DFT results

L12 Pt3Mn (Pm-3m, cubic), (1 1 1) facet, 11.3 Å film / RPBE (remark: doubtful: it includes the strain energy of another functional's geometry) / γ_surf 1.38 J m-2
Ni3S2 (R32, rhombohedral), (0001) facet, 9.5 Å film / r2SCAN / γ_surf 1.44 J m-2